When the hcp Ru(0001) / 3 atomic planes of N-terminated rock-salt TiN(111) / CsCl-type RuAl(110) junction (bottom-up layer order, 12:10:6 surface meshes in the common cell, largest strain 3.8%, in-plane misorientation of close-packed rows 27° between layers 1 and 2 and 21° between layers 2 and 3) is calculated with PBEsol + Landauer transport (remark: the same calculation in r2SCAN missed its lab check on sharp joins of pure metals; an idealized interface), the resistance–area product (RA) is 2.85 fΩ m², the electron reflection coefficient R (mean), bottom Ru side incidence is 82.9 %, the mean interface reflection probability for electrons from the upper RuAl is 79.1 % and the Landauer conductance divided by cross-sectional area is 0.2843 ×10¹⁵ S/m². We ran LAK on r²SCAN geometries on an O atom (bonded to 3 Ga; 3.18 Å from the defect) at an O vacancy holding one H (charge +1; as H on metal; the missing O was bonded to 2 Ga and 1 Zn; nearest metals Zn at 1.9 Å, Ga at 2.1 Å, Ga at 2.2 Å, Ga at 3.2 Å and Zn at 3.2 Å) in amorphous gallium zinc oxide with an atomic Ga:Zn ratio of 1:1 (remark: such values missed their lab check; a learned potential made the glass) and found that its ¹⁷O quadrupolar coupling constant C_Q is 4.94 MHz. We ran r²SCAN+rVV10 on wurtzite AlN with B on 25% of the cation sites (stress-free, one quasi-random Al36B12N48 cell, uniform polarization reversal through the layered hexagonal structure) (remark: this method missed its lab check; real films switch at far lower fields) and found that its Ec (intrinsic, max. path slope, forward) is 29.7 MV/cm and its intrinsic Ec from the steepest slope of the path (backward) is 32.5 MV/cm. When CHNH(ads) → CH(ads) + NH(ads) on Ir(111) is calculated with optB88-vdW//rev-vdW-DF2 (remark: the same calculation in rev-vdW-DF2 missed its lab check), the transition-state energy relative to the adsorbed reactant is 1.47 eV. When the gas-phase electron-impact dissociative ionization e + AsH(OH) → AsH⁺ + OH + 2e is calculated with CCSD(T)//ωB97X-D3(BJ) (remark: not checked against measurements), the thermochemical threshold at 0 K is 12.78 eV. When the cyclic adsorbate cyclo[C(CH2CH3)CH2CH2CH2CH] on a Ni(111) slab is calculated with rev-vdW-DF2 (remark: this method missed its lab check), the adsorption energy (negative values indicate binding) is -1.08 eV and the formation energy relative to CH4(g) and H2(g) is 4.80 eV. We ran r²SCAN + T-matrix and Boltzmann transport on indium at the hafnium position in monoclinic HfO2 (space group P21/c, No. 14) (defect charge -1, conc. 1E20 cm-3, temp. 300 K, relaxation-time approx., w/o free-carrier scattering) (remark: this method missed its lab check on dopants that give free carriers; the defect's scattering is probably a little low; the host's anharmonic force constants fit less well than usual) and found that its phonon frequency at 50% cumulative lattice thermal conductivity is 2.3 THz and its phonon mean free path ℓ at which the normalised accumulated κ is 50% is 40 nm. We ran HISS on V_O near the a-Al2O3/a-In3GaZn2O8 interface (4.2 Å into the amorphous In3GaZn2O8 from interface 2, site bonded to 3 In, EF at the VBM of amorphous In3GaZn2O8, vs. O2 molecules) (remark: one site in one model; the defect moves or rebonds away from this site; not converged with the cell's size; a lower structure may be missing; not checked against measurements) and found that its formation energy of the +2 charge state is -3.00 eV. When a Ga atom (neighbours O at 1.82, 1.84, 1.90 and 1.91 Å; nearest metal In at 3.17 Å; 2.36 Å from the defect) at interstitial H (charge +1; as a hydroxyl; nearest metals Ga at 2.4 Å, In at 2.7 Å, Ga at 3.0 Å, Ga at 3.0 Å and In at 3.1 Å) in amorphous indium gallium oxide with an atomic In:Ga ratio of 1:1 is calculated with HSE06 ΔSCF on r²SCAN geometries (remark: not checked against measurements; a learned potential made the glass; without the cell's charged background, about 0.2 eV higher per unit of positive charge), the Ga 2p XPS binding energy shift vs. the mean over Ga atoms in the defect-free film is 0.61 eV. We ran r²SCAN+rVV10 on the reaction HF(g) → HF(surface, split or whole) on (111) surface of cubic bixbyite In2O3, initially clean, following adsorption of 3.4 HF nm⁻² (surface unit cell of 1.78 nm²) (remark: not checked against measurements; a rebuilt layer, which a real surface needn't reach) and found that its mean ΔE_rxn from zero up to this coverage is -1.73 eV and its mean reaction energy between 1.7 nm⁻² and this coverage is -1.40 eV. We ran transition-state theory on ωB97M(2)//PBE0-D3(BJ) on the gas-phase reaction SbH2(OiPr) → SbH + iPrOH (remark: not checked against measurements; the products need a change of spin) and found that its decadic logarithm of k∞ in s⁻¹ at a temperature of 200 °C is -8.1, its decadic logarithm of k∞ in s⁻¹ at a temperature of 300 °C is -4.4 and its decadic logarithm of k∞ in s⁻¹ at a temperature of 400 °C is -1.7. When a free-standing (100) film of 6 cation layers cut from monoclinic (P21/c) Hf0.5Zr0.5O2 (Hf and Zr in alternate planes, with 2 × (O replaced by NH) on each face per 27 Å² cell) is calculated with HSE06 on r²SCAN+rVV10 geometries (remark: this method missed its lab check; sensitive to the arrangement of H; the k-mesh can miss a band edge), the average bulk-referenced IP of the two surfaces is 6.81 eV. When the etch step (*Si)2(*SiH)SiH + F2(g) → (*Si)2(*SiH)SiF + HF(g) (F2 replacing H) on H-terminated Si(100)-(2×1), one H per dimer atom (surface unit cell of 1.18 nm²) is calculated with RPBE//r²SCAN+rVV10 (remark: not checked against measurements), the ΔE (separated reactants → separated products) is -6.25 eV, the energy of the adsorbed product state with respect to the separated reactants is -6.32 eV and the product desorption energy is 0.07 eV. We ran r²SCAN+rVV10 on a full inhibitor layer of phenol (bound by phenol → C6H5O* + ½ H2) on clean molybdenum (110) surface (lateral cell area 1.54 nm², 2.6 molecules per square nanometre) and found that its average O-Mo bond length to the surface is 2.19 Å, its average C-Mo bond length to the surface is 2.46 Å, its average total Bader charge of the largest chemisorbed fragment of a molecule is -1.47 e and its dipole moment change per cell with respect to the uninhibited surface (positive end outward = positive) is 0.88 e Å. When C2H4 adsorbed on Ru(0001) precovered with 1 ML H in fcc hollows (molecularly adsorbed at 0.99 per nm²) is calculated with rev-vdW-DF2 (remark: not checked against measurements), the E_ads (negative for stable adsorption) is -0.19 eV. We ran r²SCAN+rVV10 on monoclinic HfO2 (P21/c) alloyed with Ce at 6.25% of the metal sites (polar-phase (111) in-plane lattice, ε∥ = +3%, this phase in its lowest-energy epitaxial orientation, single quasirandom Hf30Ce2O64 supercell) (remark: not checked against measurements) and found that its relative energy with respect to the ferroelectric Pca2_1 film is -42.9 meV per formula unit.